Calculated properties

Formula  Space group  System  Theory  Remark  Result
amorphous Ga-Zn oxide (Ga:Zn = 1:1)  -  O atom (bonded to 2 Ga and 1 Zn; 2.16 Å from the defect) at interstitial H (charge +1; as a hydroxyl; nearest metals Ga at 2.4 Å, Zn at 2.6 Å, Ga at 2.7 Å, Zn at 2.9 Å and Ga at 3.1 Å)  LAK on r2SCAN geometries  such values missed their lab check; a learned potential made the glass; the sign means little, as η is near 1  quadrupole coupling C_Q of ¹⁷O 2.71 MHz
ScAl  Pm-3m  V migration by the vacancy mechanism, on Al's site, paired with a vacancy of Al  RPBE on r2SCAN geometries  not checked against measurements; the whole cell distorts, so it may depend on the cell's size; an upper bound; activation energies built on it missed their lab check  migration barrier (in all three dimensions) 2.54 eV; top of the highest hop in which the guest moves (above the lowest guest-vacancy pair) 1.81 eV
substitutional Ge on an Si site near the amorphous SiO2/amorphous InGaZnO4 interface  -  at a depth of 0.2 Å in amorphous SiO2 from interface 2, 4-fold coordinated by O  TASK  one site in one model; shallow levels aren't counted  stable charge across the gap of amorphous InGaZnO4 0.00 e
a-GaZnO (Ga:Zn = 2:1)  -  O atom (bonded to 2 Ga and 1 Zn; 3.99 Å from the defect) at interstitial H (charge +1; as a hydroxyl; nearest metals Ga at 2.3 Å, Zn at 2.6 Å, Zn at 2.6 Å, Ga at 3.0 Å and Zn at 3.3 Å)  r²SCAN  such values missed their lab check; a learned potential made the glass  quadrupole coupling C_Q of ¹⁷O 2.56 MHz; field-gradient asymmetry η 0.89
a Si dangling bond (backed by two Si and one O) with added SH near the interface of HfSiO4 on Si(001)  -  0.6 Å into the Si from interface 2, the lower (001) face of Si against HfSiO4  HISS  one site in one model; the site was built around H, so may be tight; a lower structure may be missing; not checked against measurements  passivation reaction energy (negative if exothermic) exchanging atoms with orthorhombic S8 and H2 molecules (Fermi level at mid-gap of Si) -1.50 eV; passivation reaction energy (negative if exothermic) from H2S, releasing 1/2 H2 (Fermi level at mid-gap of Si) -1.00 eV
m-zirconium dioxide  -  Mo_Zr, charge -1, spin 3/2, about C1 symmetry, nucleus: O with 2 Zr at 2.04 to 2.08 Å and 1 Mo at 2.06 Å, 2.06 Å from the atom with the most spin  PBEsol on HSE06 geometries  -  isotropic ¹⁷O hyperfine coupling a 0.43 MHz; axial ¹⁷O hyperfine coupling b (A∥ = a + 2b) 1.76 MHz; net spin on the atom (in its Voronoi cell) 0.077 electrons
a-InGaZnO4 terminated by OH at an areal density of 6.9 nm⁻²  -  band of the Ga-O stretch of O bonded to three Ga and Zn (mixed with the Zn-O stretch of O bonded to three Ga and Zn; one mode per cell) at the reacting site before the step O-GaMe2* + H2O → O-GaMe(OH)* + CH4 (earlier: GaMe3 binds at O-H and loses Me as CH4), slab model with a cell area of 1.2 nm²  GGA-PBEsol  not checked against measurements; one small patch, and a learned potential made the glass; noisy force constants; less sure, as it couples to atoms that were held  infrared intensity (per cell, field normal to the surface) 0.3 km/mol
a-InGaZnO (In:Ga:Zn = 2:1:3)  -  O atom (bonded to 2 In, 1 Ga and 1 Zn; 3.54 Å from the defect) at interstitial H (charge -1; as H on metal; nearest metals Zn at 1.7 Å, In at 1.9 Å, Zn at 2.9 Å, Zn at 3.4 Å and Ga at 3.5 Å)  LAK on r2SCAN geometries  such values missed their lab check; a learned potential made the glass; usually not the lowest form at this charge; includes a lasting rearrangement of the glass  quadrupole coupling C_Q of ¹⁷O -1.56 MHz
Sb in place of Si at the MoSi2(110) (tetragonal) / TaN(0001) (WC-type, N-terminated) coincidence interface  -  ground-state solute site, one solute per 0.71 nm² of interface, lattice-matched at 4:9 surface cells with a 0.1° twist, TaN strained by 2.8% and 2.5%  r²SCAN  an idealized interface, with no sites tried inside the TaN  shortest Sb-N distance from the solute 2.24 Å; shortest Sb-Si distance from the solute 2.78 Å; shortest Sb-Mo distance from the solute 2.80 Å; Bader charge of the Sb solute 0.46 e; Voronoi volume of the Sb solute 18.6 Å³
H-saturated Si(100)-2×1 (two H per dimer, one on each Si)  -  band of the symmetric C-H stretch of CH3 bonded to C (one mode per cell) at the reacting site after the step Si-H* + Ru(EtCp)(dmpd) → Si-Ru(EtCp)* + Hdmpd (dmpd = 2,4-dimethylpentadienyl), slab model with a cell area of 1.2 nm²  GGA-PBEsol  the product may have lower forms  harmonic wavenumber 2942 cm-1
Hf0.5Zr0.5O2:(La,W) in the polar Pca2₁ phase, on 12.5% and 6.25% of cation sites respectively  -  stress-free, single Hf13Zr13La4W2O64 special quasirandom structure, lowest-barrier path found without constraints for polarization reversal in 32 formula units  GGA-PBEsol  not checked against measurements; the path passes a structure below both polar states  switching barrier 5.2 meV per formula unit
crystalline CrF3  R-3c  etch reaction CrF3(s) + 3 CH4(g) → Cr(CH3)3(g) + 3 HF(g)  RPBE//r2SCAN+rVV10  only r2SCAN+rVV10 has a lab check's verdict  overall reaction energy per atom removed 6.53 eV
post-reaction complex of the ligand exchange WH3(O)F + AlH3 → WH4(O) + AlH2F in the gas phase  -  calculated as a singlet  PW6B95-D3(BJ)//ωB97X-D3(BJ)  not checked against measurements  enthalpy at 298 K relative to the separated reactants -182.7 kJ/mol
diamond (carbon)  -  B_C-Al_C, charge -1, spin 1/2, about C3v symmetry, nucleus: Al with 3 C at 1.78 Å and 1 B at 1.86 Å, part of the defect, 1.86 Å from the atom with the most spin  HSE  -  quadrupole coupling eQVzz/h of ²⁷Al 15.2 MHz; field-gradient asymmetry η 0.00; net spin on the atom (in its Voronoi cell) 0.171 electrons; net s spin on the atom (in its PAW sphere) 0.023 electrons; net p spin on the atom (in its PAW sphere) 0.125 electrons; net d spin on the atom (in its PAW sphere) 0.027 electrons
tetragonal titanium trialuminide (TiAl3)  I4/mmm, #139  Sc diffusion via vacancies, substituting for Al, as a complex with a vacant Al site  PBEsol on r2SCAN geometries  not checked against measurements; the host rearranges differently round the pair and the lone vacancy; in the lowest pair an atom of Ti has filled the Al vacancy and left its own site empty  solute-vacancy binding energy (positive if they attract) 0.78 eV
hexagonal lanthana  -  C_O, spin state with total moment 1 μB for defect charge +1 and 2 μB for defect charge 0, metastable form of the defect at charge +1  r2SCAN + one-dimensional multiphonon theory with HSE06 coupling  one charge is never the lowest (negative U); a lower electronic state was found; the host also self-traps holes; depends on where the coupling is taken; such values missed their lab check badly, and real capture can be far faster  direct multiphonon capture cross-section at 300 K (hole capture at charge 0) 2.5e-16 cm²
reaction Co(CH3CH(CH2)CH3)(tmeda)Cl* + H* → Co(tmeda)Cl* + CH3CH(CH3)CH3* on Al/Co-terminated CoAl(110)  -  tmeda: tetramethylethylenediamine  harmonic transition-state theory on optB88-vdW//rev-vdW-DF2  the same calculation in rev-vdW-DF2 missed its lab check on barriers; the program warned about an electronic state; the barrier may be far too high, as the path may not begin at the reactant's lowest pose; the path may not begin at the reactant's pose  log10 of the backward rate constant in s⁻¹ (300 °C, per site at unit coverages) 0.7
crystalline AlSb (F-43m) containing 6.25 C_Sb impurities per hundred Sb sites (1.1×10²¹ cm⁻³)  -  neutral dopants in a periodic supercell, lattice constants fixed at the undoped r2SCAN+rVV10 values, without SOC  r²SCAN  not checked against measurements  computed band gap of the undoped host 1.469 eV
hexagonal rhenium (Re)  P6_3/mmc, #194  F diffusing interstitially, slowest diffusion direction, parallel to the (001) plane  r2SCAN + harmonic transition-state theory  not checked against measurements; most of the impurity would be trapped at vacancies, so a measured diffusivity would be lower; reaching this path from the most stable site may cost more  log10 of the diffusivity in m²/s (100 °C) -27.0; log10 of the diffusivity in m²/s (400 °C) -17.8; log10 of the diffusivity in m²/s (800 °C) -13.5; activation energy of diffusion (Arrhenius slope at 400 °C) 1.54 eV; log10 of the diffusion prefactor D0 in m²/s (400 °C) -6.2
bare ruthenium (0001) substrate  -  band of the bend of CH bonded to two C and Ru (mixed with the C-C stretch of CH bonded to two C and Ru; the highest in wavenumber of 6 such; 2 modes per cell) at the reacting site after the step RuCp2 → C10H9Ru* + H* (RuCp2 dissociates at a C-H bond of a ring), slab model with a cell area of 1.0 nm²  r2SCAN+rVV10  the product may have lower forms  share of the named motion in the band 59 %
interstitial H in non-crystalline In-Si oxide of metal ratio In:Si = 14:1  -  site-averaged, Fermi level at the conduction band minimum (n-type limit), ½H2 reference  HISS  a learned potential made the glass; not checked against measurements  formation energy (charge +1) -0.93 eV; formation energy (charge -1, counting only the hydride at -1) 1.19 eV
WOF4 adsorbed on Si-terminated tetragonal WSi2(112) precovered with 4.8 CH3 per nm²  -  1.24 nm² cell  optB88-vdW//rev-vdW-DF2  the same calculation in rev-vdW-DF2 missed its lab check on clean surfaces  adsorption energy (negative if bound) -0.50 eV
2-atom Bi cluster on bare β-Mo2N(001)  -  lowest-energy flat-lying configuration  GGA-PBEsol  -  shortest Bi-Bi distance within the cluster 3.33 Å; shortest distance to a surface N atom 2.50 Å; net Bader charge on the cluster -0.17 e; net Hirshfeld spin moment on the cluster 0.0 μB; adhesion energy against the free cluster frozen in this shape (positive if bound) 5.91 eV
gaseous BMe2Br  -  name: bromodimethylborane  binary-encounter-Bethe (BEB) theory on G0W0 levels//ωB97X-D3(BJ)  not checked against measurements  electron-impact ionization rate coefficient (Maxwellian electrons, kT = 2 eV) 2.8e-16 m³/s; electron-impact ionization rate coefficient (Maxwellian electrons, kT = 3 eV) 2.5e-15 m³/s; electron-impact ionization rate coefficient (Maxwellian electrons, kT = 5 eV) 1.7e-14 m³/s; electron-impact ionization rate coefficient (Maxwellian electrons, kT = 10 eV) 9.1e-14 m³/s